Calculated properties

Q: What does r2SCAN give for Zr2V3Rh (space group R-3m)?
A: The unscreened free-carrier plasma energy ħω_p is 2.98 eV, the lowest principal unscreened plasma frequency is 2.85 eV, the lowest plasmon frequency is 9.32 eV, the plasmonic figure of merit −ε′/ε″ at 633 nm is 0.33, the αs (opaque sample) is 36 % and the visible light transmittance of a 10 nm film is 18 %.

Task: estimate the r2SCAN result for Sn5Ag3Ba2 (space group P-4m2).
Answer: unscreened free-carrier plasma energy ħω_p 3.82 eV, lowest principal unscreened plasma frequency 2.14 eV, lowest plasmon frequency 10.38 eV, plasmonic figure of merit −ε′/ε″ at 633 nm 0.09, αs (opaque sample) 40 % and visible light transmittance of a 10 nm film 21 %

Q: What does r2SCAN give for MgCo4Al8 (space group I4/mmm)?
A: The unscreened free-carrier plasma energy ħω_p is 3.52 eV, the lowest plasmon frequency is 18.41 eV, the plasmonic figure of merit −ε′/ε″ at 633 nm is 0.11, the αs (opaque sample) is 42 %, the visible light transmittance of a 10 nm film is 38 % and the mean imaginary dielectric constant ε₂ due to interband transitions at wavelengths of 800 to 2500 nm is 43.

Q: What does r2SCAN give for SnY2Si (space group Amm2)?
A: The unscreened free-carrier plasma energy ħω_p is 3.65 eV, the lowest principal unscreened plasma frequency is 1.88 eV, the lowest plasmon frequency is 14.22 eV, the αs (opaque sample) is 52 %, the visible light transmittance of a 10 nm film is 31 % and the hyperbolic bandwidth is 0.41 eV.

Q: What does r2SCAN give for GaCrFe2 (space group F-43m)?
A: The unscreened free-carrier plasma energy ħω_p is 4.18 eV, the lowest plasmon frequency is 15.94 eV, the plasmonic figure of merit −ε′/ε″ at 633 nm is 0.10, the αs (opaque sample) is 45 %, the visible light transmittance of a 10 nm film is 24 % and the mean imaginary dielectric constant ε₂ due to interband transitions at wavelengths of 800 to 2500 nm is 24.

Q: What does r2SCAN give for Ga3AgPd4Ba2 (space group P-4m2)?
A: The unscreened free-carrier plasma energy ħω_p is 4.28 eV, the lowest principal unscreened plasma frequency is 3.07 eV, the lowest plasmon frequency is 10.88 eV, the plasmonic figure of merit −ε′/ε″ at 633 nm is 0.42, the αs (opaque sample) is 37 % and the visible light transmittance of a 10 nm film is 38 %.

Task: estimate the r2SCAN+rVV10 result for IrRb2Br2Cl4 (space group I4/mmm).
Answer: unscreened free-carrier plasma energy ħω_p 1.33 eV, lowest principal unscreened plasma frequency 1.26 eV, lowest plasmon frequency 0.72 eV, optical transparency window width ΔE above the plasmon 0.38 eV, αs (opaque sample) 88 % and visible light transmittance of a 10 nm film 94 %

Q: What does r2SCAN give for SrPt2AlSn (space group P21/m)?
A: The unscreened free-carrier plasma energy ħω_p is 4.66 eV, the lowest principal unscreened plasma frequency is 3.90 eV, the lowest plasmon frequency is 12.72 eV, the plasmonic figure of merit −ε′/ε″ at 633 nm is 0.60, the αs (opaque sample) is 34 % and the visible light transmittance of a 10 nm film is 38 %.